Mn2TcLuB2 (space group Cmmm)
functional: r2SCAN
density: 8.78 g/cm³
energy above competing phases: 90 meV/atom
cohesive energy: 5.27 eV/atom
states at Fermi level: 0.40 per eV per atom

CsWAsO6 (space group P4122)
functional: r2SCAN
density: 6.61 g/cm³
energy above competing phases: 11 meV/atom
cohesive energy: 5.15 eV/atom

Na2ZnSe2O6 (space group R-3)
functional: r2SCAN
density: 4.30 g/cm³
energy above competing phases: 27 meV/atom
cohesive energy: 3.72 eV/atom

sulvanite-type copper vanadium telluride (space group P-43m)
functional: r2SCAN
density: 6.06 g/cm³
energy above competing phases: -51 meV/atom
cohesive energy: 3.48 eV/atom

V3IrB4 (space group Pmmm)
functional: r2SCAN
density: 8.78 g/cm³
energy above competing phases: 44 meV/atom
cohesive energy: 6.49 eV/atom
states at Fermi level: 0.57 per eV per atom

NiCaC (space group P42/mmc)
functional: r2SCAN
density: 3.89 g/cm³
energy above competing phases: 192 meV/atom
cohesive energy: 4.83 eV/atom

RaMgC2O6 (space group R-3m)
functional: r2SCAN
density: 4.89 g/cm³
energy above competing phases: -7 meV/atom
cohesive energy: 5.85 eV/atom

silver orthovanadate (Ag3VO4) (space group I-42m)
functional: r2SCAN
density: 6.00 g/cm³
energy above competing phases: 37 meV/atom
cohesive energy: 4.31 eV/atom